| compound | system | method | remark | CBM depth below vacuum [eV] |
|---|---|---|---|---|
| V2O5 | 2D form, uniaxially strained by -1.5% along a shortest lattice vector | hybrid DFT (HSE06) | - | 6.20 |
| PtSSe | 2D form, biaxial strain ε∥ = -2% | LDA+SOC | doubtful | 5.00 |
| InS | 2D form | SCAN | - | 4.66 |
| ScTeCl | 2D form, uniaxially strained by +2% along a shortest lattice vector | PW91 | - | 4.96 |